With DFT (r2SCAN), we obtain for Mg2Rh2In3 (C2/m) a L* (CIELAB colour) of 77, a CIELAB a* of 1, a CIELAB yellow-blue coordinate b* of 2 and a CIELAB chroma C* of 2.